At the r²SCAN+U level, Al₃Cr₂V₃O₁₂ (R3) shows a modulus of elasticity in shear of 106.2 GPa and an elastic modulus (E) of 277 GPa. At the r²SCAN+rVV10 level, Be2I3Br (P2221) shows a modulus of elasticity in shear of 12 GPa and an elastic modulus (E) of 29 GPa. At the PBE level, EuNi₂Ru₂B₄ (P4₂mc) shows a modulus of elasticity in shear of 70 GPa and an elastic modulus (E) of 188 GPa. According to r2SCAN, LiPt₂Al (I4/mmm) has a modulus of elasticity in shear of 82 GPa and an elastic modulus (E) of 212 GPa. At the r2SCAN level, TiRu₃Os₂Al₄ (P4/mmm) shows a modulus of elasticity in shear of 123 GPa and an elastic modulus (E) of 314 GPa. According to r2SCAN, Ni₆ZnSn (Fm3̄m) has a modulus of elasticity in shear of 84 GPa and an elastic modulus (E) of 220 GPa. At the r2SCAN level, CaAu₂Ga₂ (P4/nmm) shows a modulus of elasticity in shear of 23 GPa and an elastic modulus (E) of 62 GPa. At the r2SCAN level, Ru₂VGa (Fm3̄m) shows a modulus of elasticity in shear of 131 GPa and an elastic modulus (E) of 337 GPa. At the r2SCAN level, AgMo₃Te₃ (P6₃/m) shows a modulus of elasticity in shear of 16 GPa and an elastic modulus (E) of 42 GPa. According to r2SCAN, ZrCd2Tl (P4/mmm) has a modulus of elasticity in shear of 45 GPa and an elastic modulus (E) of 114 GPa. According to r²SCAN+U, CoAsO4 (P21/c) (no spin) has a modulus of elasticity in shear of 141 GPa and an elastic modulus (E) of 355 GPa. According to r2SCAN, Pt₄AgHg₃ (I4/mmm) has a modulus of elasticity in shear of 37 GPa and an elastic modulus (E) of 104 GPa.